Calculated properties

## W2CaB6 (space group Immm), neutral nitrogen interstitial, 27 atoms per supercell
HSE06 results
density of states within about 0.4 eV of the Fermi level: 0.217 states/eV per atom

## Ti3O4 (space group I4/mmm)
N12 results
density of states within about 0.4 eV of the Fermi level: 0.411 states/eV per atom

## Zr8Ge2C3N3 (space group P-3m1), neutral carbon on the nitrogen site (site 1 of 2), 48 atoms per supercell
HSE06 results
density of states within about 0.4 eV of the Fermi level: 0.241 states/eV per atom

## Cu2FeMnTe4 (space group P-42m)
WC results
remark: not the ground state
density of states within about 0.4 eV of the Fermi level: 0.689 states/eV per atom
spin polarisation near the Fermi level: -2.46 %
largest spin moment on one atom: 3.468 μB

## Hf2PdAg3 (space group P4mm), neutral Ag-on-Hf antisite (next to 9 Ag and 1 Pd), 24-atom cell
PBEsol results
density of states within about 0.4 eV of the Fermi level: 0.419 states/eV per atom

## AgMg2BaSi (space group I4mm), neutral silicon on the silver site, 25 atoms per supercell
r2SCAN+SOC results
density of states within about 0.4 eV of the Fermi level: 0.358 states/eV per atom

## Sn3Sc4 (space group I-43d), neutral scandium vacancy, 28 atoms per supercell
r2SCAN results
remark: doubtful: the average over energy may be far from the value at the Fermi level itself, and can even change the other way
density of states within about 0.4 eV of the Fermi level: 0.511 states/eV per atom

## Sn6S5 (space group C2/m)
r2SCAN-L results
density of states within about 0.4 eV of the Fermi level: 0.277 states/eV per atom

## Rh9La3B2Ge (space group P-3m1)
PBEsol results
density of states within about 0.4 eV of the Fermi level: 0.552 states/eV per atom

## cubic Al3Ti, copper at the titanium position, site fraction 1/8
r2SCAN+rVV10 results
density of states within about 0.4 eV of the Fermi level: 0.453 states/eV per atom

## Al3ZnCa3Ge2 (space group P-62m)
HSE12s+SOC results
density of states within about 0.4 eV of the Fermi level: 0.267 states/eV per atom

## TiMn2Al (space group Fm-3m)
N12 results
density of states within about 0.4 eV of the Fermi level: 0.865 states/eV per atom
spin polarisation near the Fermi level: -72.57 %
largest spin moment on one atom: 1.763 μB

## AgPt6Zr (space group P4/mmm), neutral platinum vacancy (next to 4 Ag and 8 Pt), 32 atoms per supercell
r2SCAN results
density of states within about 0.4 eV of the Fermi level: 0.744 states/eV per atom

## Ga4PtIr3 (space group P4/mmm), neutral gallium vacancy (14-fold site), 32 atoms per supercell
r2SCAN results
density of states within about 0.4 eV of the Fermi level: 0.275 states/eV per atom

## AlHf2 (space group I4/mcm), silicon at the aluminum position, 12.5% Si doping
r2SCAN results
density of states within about 0.4 eV of the Fermi level: 0.923 states/eV per atom

## Ga2Pd9Ta (space group P4/mmm)
r2SCAN results
density of states within about 0.4 eV of the Fermi level: 0.428 states/eV per atom

## PtNbSi (space group Pnma), cobalt at the platinum position, 25% Co doping
PBEsol results
density of states within about 0.4 eV of the Fermi level: 0.569 states/eV per atom

## Cu2SrO3 (space group Cmmm), bismuth at the strontium position, site fraction 1/6
vdW-DF3-opt1 results
density of states within about 0.4 eV of the Fermi level: 0.314 states/eV per atom

## Ir4YCa (space group F-43m)
HSE06 results
density of states within about 0.4 eV of the Fermi level: 0.595 states/eV per atom

## Ag3ScCa2 (space group P4/mmm), neutral interstitial scandium, 24 atoms per supercell
LDA results
density of states within about 0.4 eV of the Fermi level: 0.775 states/eV per atom

## CuRh3 (space group C2/m)
r2SCAN+D3(BJ)-ATM results
density of states within about 0.4 eV of the Fermi level: 1.379 states/eV per atom

## Sc3S4 (space group P-1), bromine at the sulfur position (5-fold site), site fraction 1/16
rMS-RPBEl results
density of states within about 0.4 eV of the Fermi level: 0.358 states/eV per atom

## Al4TaHf (space group F-43m), neutral hafnium vacancy, 48 atoms per supercell
HSEsol results
density of states within about 0.4 eV of the Fermi level: 0.311 states/eV per atom

## Ni3Nb (space group R-3m)
HSE06 results
density of states within about 0.4 eV of the Fermi level: 0.401 states/eV per atom